Within r²SCAN, an O atom (bonded to 1 In and 2 Ga; 3.14 Å from the defect) at interstitial H (charge +1; as a hydroxyl; nearest metals Ga at 2.4 Å, Zn at 2.6 Å, Ga at 2.7 Å, Ga at 3.3 Å and In at 3.4 Å) in amorphous In-Ga-Zn oxide (In:Ga:Zn = 1:2:1) (remark: such values missed their lab check; a learned potential made the glass; the sign means little, as η is near 1) is found to have an electric quadrupole coupling constant C_Q of the O-17 nucleus of -3.74 MHz and a quadrupolar asymmetry parameter ηQ of 0.95.

An interstitial molybdenum atom (Mo_i) in zinc blende carborundum (ground-state configuration along the migration path) was studied in HSE06 (remark: not checked against measurements), where its isotropic elastic dipole in charge state 0 (positive for lattice expansion) equals 26.5 eV.

Within ωB97X-D3(BJ), gaseous NbBrCl4 is found to have a dipole moment μ of 0.22 D.

the aqueous conversion of [Zn(C2H2N3)(C2H3N3)(H2O)4]⁺ (octahedral, singlet, ligand bound by 2 ring N, protonated at ring N) to [Zn(C2H3N3)2(OH)(H2O)]⁺ (tetrahedral, singlet, ligand bound by 2 ring N, protonated at ring N ×2) (balanced by liquid water; ligand, in any protonation state: 1,2,4-triazole) was studied in LC-ωPBE-D3(BJ)/SMD//B3LYP-D4 with no outer waters (remark: not checked against measurements), where its standard-state Gibbs free energy change (25 °C) equals -22.2 kJ mol⁻¹.